[PBEsol on HSE06 geometries] diamond-cubic germanium in #227, C(i) center, at the measured lattice, charge +1, spin 1/2, about C2v symmetry, nucleus: Ge with 1 C at 1.86 Å and 2 Ge at 2.39 Å, 1.86 Å from the atom with the most spin (remark: the isotropic part lacks core polarization): isotropic hyperfine coupling A_iso of the ⁷³Ge nucleus = 6.96 MHz, uniaxial part (A∥ − A_iso)/2 of the Ge-73 hyperfine tensor = 0.31 MHz